First-principles data

With r2SCAN+D3(BJ)-ATM+SOC, we obtain for V6Au(10-10) surface [R-3, #148] (12.9-Å-thick slab) a density of states within about 0.2 eV of the Fermi level of 1.030 states/eV per atom. With r²SCAN, we obtain for a (100) film of Y4Ru3Ni (about 7 Å thick ({110} on the underlying cubic axes), with Pt for the outermost Ni) a density of states within about 0.2 eV of the Fermi level of 0.927 states/eV per atom. Calculations on the (010) surface of Zr2TiN2 [C2/m] (9.2 Å film) with r2SCAN+SOC yield a density of states within about 0.2 eV of the Fermi level of 0.455 states/eV per atom. With GGA-PBEsol, we obtain for the (010) surface of Mn6Co5Ge [Cmmm] (6.0 Å film) a density of states within about 0.2 eV of the Fermi level of 1.097 states/eV per atom, a spin polarisation near the Fermi level of 2.82 % and a largest spin moment on one atom of 3.227 μB. Calculations on RuIr(001) surface [Pmma, #51] (9.4-Å-thick slab) with r2SCAN+rVV10 yield a density of states within about 0.2 eV of the Fermi level of 1.471 states/eV per atom. Calculations on HgSbAs(11-20) surface [P3m1, #156] (21.8-Å-thick slab) with r2SCAN+SOC yield a density of states within about 0.2 eV of the Fermi level of 0.198 states/eV per atom. With r2SCAN+SOC, we obtain for B1 scandium monoarsenide(001) surface (16.2-Å-thick slab) a density of states within about 0.2 eV of the Fermi level of 0.089 states/eV per atom. Calculations on a 2D slab of Hf3SnSe6Te2 [Cm, #8] (layer count 1) with rVV10 yield a density of states within about 0.2 eV of the Fermi level of 0.253 states/eV per atom. Calculations on the (110) surface of WRuGe2 [Fm-3m] (4.3 Å film) with GGA-PBEsol (remark: doubtful) yield a density of states within about 0.2 eV of the Fermi level of 0.597 states/eV per atom. With r²SCAN, we obtain for the (100) surface of Ir5Pt [Cmmm] (7.7 Å film) (remark: doubtful) a density of states within about 0.2 eV of the Fermi level of 1.350 states/eV per atom. Calculations on GaAlNAs [P222_1, #17] with LDA yield a density of states within about 0.2 eV of the Fermi level of 0.172 states/eV per atom. With GAM, we obtain for PtCu3(100) surface [I4/mmm, #139] (7.4-Å-thick slab) a density of states within about 0.2 eV of the Fermi level of 0.314 states/eV per atom. With BEEF-vdW, we obtain for the (11-20) surface of Mo2C [R-3m] (10.4 Å film) a density of states within about 0.2 eV of the Fermi level of 0.893 states/eV per atom. Calculations on Ta2Mo3 [R-3m] with WC yield a density of states within about 0.2 eV of the Fermi level of 0.486 states/eV per atom. Calculations on WZnAl2(100) surface [I-4m2, #119] (7.4-Å-thick slab) with r2SCAN+D3(BJ) yield a density of states within about 0.2 eV of the Fermi level of 0.380 states/eV per atom. With r²SCAN, we obtain for the (0001) surface of Pt7Au2 [P-31m] (20.6 Å film) a density of states within about 0.2 eV of the Fermi level of 1.299 states/eV per atom.